First-principles data

* bcc Mo(110)/bcc Ta(110) (7 ML)/bcc Mo(110) trilayer, ordered bottom → top, strained ≤3.1%, close-packed directions in parallel: r2SCAN (remark: an idealized interface) interlayer spacing (between the Ta and the upper Mo) 2.27 Å, shortest Ta-Mo distance (between the Ta and the upper Mo) 2.77 Å
* bcc Mo(110) / D022 Al3Ti(112) junction, stack given from the bottom up, 12/3 in-plane cell matching, maximum strain 0.8%, parallel close-packed rows: r2SCAN (remark: an idealized interface) interlayer spacing (between the lower Mo and the upper Al3Ti) 2.25 Å, shortest Mo-Al distance (between the lower Mo and the upper Al3Ti) 2.65 Å, shortest Mo-Ti distance (between the lower Mo and the upper Al3Ti) 2.66 Å
* the bcc Mo(110) / 15 atomic planes of O-terminated monoclinic MoO2(010) / bcc Mo(110) junction, listed from the bottom up, matched at 12:3:12 surface cells, strained by up to 2.8%, each crystal's close-packed rows turned from the last one's by 12° then 12°: r2SCAN (remark: an idealized interface; a layer is distorted or partly rebuilt) interlayer spacing (between the lower Mo and the MoO2) 1.38 Å, shortest Mo-O distance (between the lower Mo and the MoO2) 2.05 Å, shortest Mo-Mo distance (between the lower Mo and the MoO2) 2.64 Å
* the fcc Rh(111) / 1 atomic plane of bcc Ta(110) / fcc Rh(111) junction, listed from the bottom up, matched at 11:9:11 surface cells, strained by up to 0.4%, each crystal's close-packed rows turned from the last one's by 5° then 5°, the two leads twinned: r2SCAN (remark: an idealized interface) interlayer spacing (between the Ta and the upper Rh) 2.21 Å, shortest Ta-Rh distance (between the Ta and the upper Rh) 2.62 Å
* the CsCl-type NiAl(110) / one sheet of h-BN / CsCl-type NiAl(110) junction, listed from the bottom up, matched at 9:20:9 surface cells, strained by up to 1.6%, each crystal's close-packed rows turned from the last one's by 14° then 14°, taking the sheet's zigzag rows: r2SCAN+rVV10 (remark: an idealized interface; a lower structure may exist) interlayer spacing (between the lower NiAl and the h-BN) 3.59 Å, shortest Al-B distance (between the lower NiAl and the h-BN) 3.56 Å, shortest Al-N distance (between the lower NiAl and the h-BN) 3.48 Å, shortest Ni-B distance (between the lower NiAl and the h-BN) 3.67 Å, shortest Ni-N distance (between the lower NiAl and the h-BN) 3.67 Å
* B1-TaN(111)/fcc-Ir(111) interface with N-terminated TaN, from bottom to top, interface supercell of 3:4 surface cells, strain no more than 0.5%, close-packed rows 30° off those of the crystal before: r2SCAN (remark: an idealized interface) interlayer spacing (between the lower TaN and the upper Ir) 1.92 Å, shortest N-Ir distance (between the lower TaN and the upper Ir) 2.02 Å, shortest Ta-Ir distance (between the lower TaN and the upper Ir) 2.77 Å
* Rh2Si-terminated MnP-type RhSi(101) / 7 atomic planes of Ta-terminated rock-salt TaN(111) / Rh2Si-terminated MnP-type RhSi(101) junction, bottom layer first, near-coincidence cell with 4, 12 and 4 surface unit cells, strain no more than 3.1%, twist angles between neighbouring crystals' close-packed directions θ1 = 11°, θ2 = 11°, parallel lead orientations (no twin): r2SCAN (remark: an idealized interface; a layer is distorted or partly rebuilt) interlayer spacing (between the TaN and the upper RhSi) 1.96 Å, shortest N-Si distance (between the TaN and the upper RhSi) 3.54 Å, shortest N-Rh distance (between the TaN and the upper RhSi) 3.32 Å, shortest Ta-Si distance (between the TaN and the upper RhSi) 2.65 Å, shortest Ta-Rh distance (between the TaN and the upper RhSi) 2.59 Å
* the Al-terminated θ-CuAl2(110) / one sheet of graphene / Al-terminated θ-CuAl2(110) junction, listed from the bottom up, matched at 1:4:1 surface cells, strained by up to 1.3%, each crystal's close-packed rows turned from the last one's by 28° then 28°, taking the sheet's zigzag rows: r2SCAN+rVV10 (remark: an idealized interface) interlayer spacing (between the graphene and the upper CuAl2) 3.19 Å, shortest C-Al distance (between the graphene and the upper CuAl2) 3.18 Å, shortest C-Cu distance (between the graphene and the upper CuAl2) 3.65 Å